Simulation summary

| compound | symmetry | system | theory | CBM effective mass [mₑ] |
|---|---|---|---|---|
| Al4Se3S | P3m1 | +0.8% biaxial strain in the (0001) plane | PBE+D3(BJ) | 0.47 |
| monoclinic GaSc₆InN₈ | No. 12 | - | WC | 0.28 |
| ScB6N7 | Fmm2 | - | r2SCAN+D3(BJ) | 0.70 |
| K2PtCl6 | Fm-3m | on the lattice of K2PtBr6 | TPSS | 1.14 |